Crystal & Case & Theory & Remark & Result \\
\hline
amorphous HfO$_2$ surface bearing 6.7 OH groups per nm² & reaction [C2H5O]* + HfCl4 → Cl* + [C2H5O]HfCl3 at a full inhibitor layer of ethanol (bound by EtOH + OH* → C2H5O* + H2O; 5.9 per nm²), less one molecule per cell,, 1.19 nm² slab cell, gas phase at 10 Pa & transition-state theory on rev-vdW-DF2//r2SCAN+rVV10 & not checked against measurements; from a constrained structure, not a true saddle; in the adsorbed product the ligand only bridges to the surface; one patch of a glass that a learned potential made; the top may be a constrained point on the way into the layer; with estimated vibrations & log10(k_−1/s⁻¹) for the reverse step at 250 °C 3.9 \\
bare W(110) surface & reaction HfCp(NMe2)3 → C11H22HfN3* + H* (by C-H scission; HfCp(NMe2)3 = (cyclopentadienyl)tris(dimethylamido)hafnium) at a full inhibitor layer of iodoethane (bound by EtI → C2H4* + I* + ½ H2; 2.7 per nm²), 1.48 nm² slab cell, gas phase at 10 Pa & transition-state theory on optB88-vdW//r2SCAN+rVV10 & not checked against measurements; a product has no bond to the surface, and might desorb; an unconfirmed saddle; the inhibitors move aside, over an unknown barrier; with estimated vibrations & log10(k_−1/s⁻¹) for the reverse step at 250 °C 9.2 \\
bare Ru(0001) & reaction [CH2O3S]H* + RuO4 → [CH2O3S]ORuO2(OH)* at a full inhibitor layer of methanesulfonic acid (bound by MeSO3H → CH3SO3* + ½ H2; 5.7 per nm²), 1.57 nm² cell, gas at 10 Pa & transition-state theory on rev-vdW-DF2//r2SCAN+rVV10 & not checked against measurements; each molecule is taken to wait as the bound ion; with estimated vibrations & log10(k_−1/s⁻¹) for the reverse step at 250 °C -1.7; log10 of the reactive sticking probability at 250 °C -4.3 \\
pristine TiN(100) & reaction TiCl4 → TiCl3* + Cl* at a full inhibitor layer of butanethiol (bound by BuSH → C4H9S* + ½ H2; 5.6 per nm²), 1.78 nm² slab cell, gas phase at 10 Pa & transition-state theory on optB88-vdW//r2SCAN+rVV10 & not checked against measurements; from a constrained structure, not a true saddle; other bonds change too; the inhibitors move aside, over an unknown barrier; the reference layer relaxed to a lower form; the top may be a constrained point on the way into the layer; with estimated vibrations & log10(k_−1/s⁻¹) for the reverse step at 250 °C 0.3 \\
a-Si$_3$N$_4$ surface bearing 4.3 NH$_2$ groups and 4.3 NH groups per nm² & reaction N-H* + Hf(NMe2)4 → N-Hf(NMe2)3* + HNMe2 (Hf(NMe2)4 = tetrakis(dimethylamido)hafnium), 1.16 nm² slab cell, gas phase at 10 Pa & transition-state theory on ωB97M-V//r2SCAN+rVV10 & r2SCAN+rVV10 missed its lab check on sticking probabilities; crowded by its periodic images; includes a surface proton's move; its edge-sharing tetrahedra may be unusually reactive; one patch of a glass that a learned potential made; the slab has a lower form & log10(k_−1/s⁻¹) for the reverse step at 250 °C 12.5 \\
bare Cu(111) surface & reaction Hf(NEtMe)4 → Hf(NEtMe)3* + NEtMe* (Hf(NEtMe)4 = tetrakis(ethylmethylamido)hafnium) at a full inhibitor layer of ethanol (bound by EtOH → C2H5O* + ½ H2; 4.7 per nm²), less one molecule per cell,, 1.48 nm² slab cell, gas phase at 10 Pa & transition-state theory on r2SCAN+rVV10 & not checked against measurements; a product has no bond to the surface, and might desorb; from a constrained structure, not a true saddle; includes a rearrangement of the surface; the inhibitors move aside, over an unknown barrier; with estimated vibrations & log10(k_−1/s⁻¹) for the reverse step at 250 °C 2.0 \\
amorphous SiO$_2$ surface bearing 4.1 OH groups per nm² & reaction C2F3O2* + H* → CF3COOH at a full inhibitor layer of CF3COOH (bound by CF3COOH + OH* → C2O2F3* + H2O; 3.4 per nm²), 1.45 nm² periodic slab model & transition-state theory on optB88-vdW//r2SCAN+rVV10 & r2SCAN+rVV10 missed its lab check on layers' densities and losses; a lower path may exist; one patch of a glass that a learned potential made; the adsorbed product is no minimum; the products lie above the transition state; the slab has a lower form & log10(k_−1/s⁻¹) for the reverse step at 250 °C 12.2 \\
bare Mo(110) surface & reaction MoOCl4 → MoOCl3* + Cl* at a full inhibitor layer of acetic acid (bound by AcOH → C2H3O* + O* + ½ H2; 3.9 per nm²), 1.54 nm² slab cell, gas phase at 10 Pa & transition-state theory on r2SCAN+rVV10 & not checked against measurements; from a constrained structure, not a true saddle; other bonds change too; with estimated vibrations & log10(k_−1/s⁻¹) for the reverse step at 400 °C 3.3 \\
amorphous Al$_2$O$_3$ surface bearing 7.2 OH groups per nm² & reaction O-H* + HfCpCl3 → O-Hf(C5H5)Cl2* + HCl (HfCpCl3 = trichloro(cyclopentadienyl)hafnium), 1.11 nm² slab cell, gas phase at 10 Pa & transition-state theory on r2SCAN+rVV10 & this method missed its lab check on sticking probabilities; a higher saddle may lie on the way; a lower path may exist; one patch of a glass that a learned potential made; other bonds change too; the slab has a lower form; with estimated vibrations & log10(k_−1/s⁻¹) for the reverse step at 250 °C 10.2; log10 of the reactive sticking probability at 250 °C 0.0 \\
amorphous Si$_2$N$_2$O surface model with NH$_2$, OH and NH groups at respective areal densities of 1.7, 3.4 and 3.4 nm⁻² & reaction O-H* + HfCl4 → O-HfCl3* + HCl, 1.18 nm² slab cell, gas phase at 10 Pa & transition-state theory on rev-vdW-DF2//r2SCAN+rVV10 & this method missed its lab check on sticking probabilities; its edge-sharing tetrahedra may be unusually reactive; one patch of a glass that a learned potential made; the adsorbed by-product has given its proton to another atom; the saddle may be that of another motion; the slab has a lower form & log10(k_−1/s⁻¹) for the reverse step at 250 °C 10.9 \\